compound, space group, case, method, remark, result
ordered Sn0.5Ge0.5Te, "Cm, monoclinic", "(0 1 0) surface plane, 4.3 Å thin film", r2SCAN, -, surface energy 0.20 J/m2
intermetallic TiMnPtAl, "F-43m, cubic", -, LDA, doubtful: it includes the strain energy of another functional's geometry, formation energy -0.73 eV/atom
Hf3Co4Si4 (hafnium cobalt silicide), "Immm, orthorhombic", "Co_{Hf}⁰ (6-fold site), supercell size: 33 atoms", PBEsol, -, mean outward shift of the defect site's first shell of neighbours -0.112 Å; largest shift of a host atom 0.174 Å
AlB2P2As, "Cmc21, orthorhombic", "Vac_{P}⁰ (next to 2 B), supercell size: 72 atoms", SCAN+rVV10, -, calculated widest gap near the Fermi level 0.269 eV; calculated gap between filled and empty levels 0.269 eV
PbSn3Te4 (lead tin telluride), "Cmmm, orthorhombic", -, HSE06, -, calculated widest gap near the Fermi level 0.305 eV; calculated gap between filled and empty levels 0.305 eV
ordered Hf0.25Ti0.75Se2, "P1, triclinic", -, HSE06, -, mean distance from Ti to its 7 nearest neighbours 2.636 Å
Pt6AuCu5, Immm, -, HSE06, -, calculated band gap 0.00 eV
Y3Zn4Al7, C2/m, "Mg substituting for Zn (9-fold site), 1 in 12", r2SCAN, -, substitution energy 0.88 eV
Zr2AlSi2 (zirconium aluminum silicide), -, "(100) film, thickness ≈ 8 Å, indices referred to the ordered cell, In substituted for the outermost Al", MS-PBEl, -, work function 4.09 eV
PbSnSSe, P21/m, -, TPSS, doubtful, electron effective mass 0.15 m_e
ZrReS4, -, "Ta substituting for Re in a sheet, 1 in 6", r2SCAN, -, ionization potential 5.79 eV
Ca3Pt2Rh2Ge4 (calcium platinum rhodium germanide), "Immm, orthorhombic", "Vac_{Pt}⁰, supercell size: 33 atoms", HSE06, -, density of states within about 0.4 eV of the Fermi level 0.316 states/eV per atom
Sc2Y2BBr5, "C2/m, monoclinic", "Cl_{Br} (next to 3 Sc and 1 Y), 1 of 15 replaced", PET-OMAD-S (machine-learned potential), -, substitution energy -0.39 eV
Mn3B2, P4/mbm, "(101) surface, 6.4 Å film", PBEsol, -, density of states within about 0.2 eV of the Fermi level 0.865 states/eV per atom; spin polarisation near the Fermi level 19.35 %; largest spin moment on one atom 2.780 μB
ZrIr2Zn, Fm-3m, -, r²SCAN+SOC, -, volume 15.7 Å³/atom
Li2NiO2 (lithium nickel oxide), -, "(0001) film, ~10 Å thick, outermost Li replaced by Ag", HSE12, -, largest spin moment on one atom 1.706 μB
Mg2Rh3Ge2 (magnesium rhodium germanide), "R-3m, rhombohedral", "(10-11) surface plane, 3.6 Å thin film", r²SCAN+SOC, -, density of states within about 0.2 eV of the Fermi level 0.668 states/eV per atom
La2Rh3ZnGe4, P-4m2, -, BEEF-vdW, -, density of states within about 0.4 eV of the Fermi level 0.634 states/eV per atom
CdSiAs2, "P-4m2, tetragonal", "Cd_{As}⁰, 32-atom supercell, elemental reference states", r²SCAN+SOC, doubtful: it includes the strain energy of another functional's geometry, formation energy 1.18 eV
NaBS2, R-3c, "Pb substituting for Na, 8.33% Pb", PBEsol, -, net spin moment of the cell 1 μB; largest spin moment on one atom 0.074 μB
wolframite-type MoMgO4, "P2/c, monoclinic", "Fe_{Mo}, 1 of 4 replaced", r²SCAN+rVV10, -, substitution energy 6.37 eV
LiNbO2 (lithium niobium oxide), "P63/mmc, hexagonal", "Ga_{Nb}, 1 of 8 replaced", BEEF-vdW, -, substitution energy 4.75 eV
CaS2O6, -, sheet, HISS, -, ionization potential 9.90 eV
intermetallic CrCo3, "P4/mmm, tetragonal", "Co_{Cr}⁰, supercell of 32 atoms, under cobalt-rich conditions", r²SCAN+rVV10, doubtful, formation energy -0.95 eV
SnSi3C2Ge2, "P3m1, trigonal", "Vac_{C}⁰ (site 1 of 4), supercell size: 48 atoms", r2SCAN, -, density of states within about 0.4 eV of the Fermi level 0.172 states/eV per atom
SnCsFBr2, "P21/m, monoclinic", "(0 1 0) surface plane, 13.1 Å thin film", HSE06, -, surface energy 0.11 J/m2
Cs2PbCl6 (cesium lead chloride), "P-3m1, trigonal", -, SevenNet-l3i5 (machine-learned potential), doubtful: it relaxed to a cell whose proportions differ from the given one's by over 8%; without LO-TO splitting, highest zone-center phonon 257 cm-1
Ti2Se3 (titanium selenide), "P21/m, monoclinic", "Vac_{Se}⁰ (3-fold site), supercell size: 30 atoms", PBEsol, -, density of states within about 0.4 eV of the Fermi level 0.806 states/eV per atom
ZnAl5S8 (zinc aluminum sulfide), "F-43m, cubic", -, WC, doubtful, density of states within about 0.4 eV of the Fermi level 0.154 states/eV per atom
VY2AsO8, "I-4m2, tetragonal", "Va_{O}⁰ (next to 1 V), 36-atom supercell, elemental reference states", PBEsol, -, formation energy 5.66 eV
Y5CN4, "R-3m, rhombohedral", "Vac_{Y}⁰ (site 2 of 3), supercell size: 30 atoms", r2SCAN, -, mean outward shift of the defect site's first shell of neighbours 0.204 Å; largest shift of a host atom 0.221 Å
CoPtNi2Si5 (cobalt platinum nickel silicide), "P3m1, trigonal", "(11-20) surface plane, 5.6 Å thin film", r2SCAN, -, density of states within about 0.2 eV of the Fermi level 0.385 states/eV per atom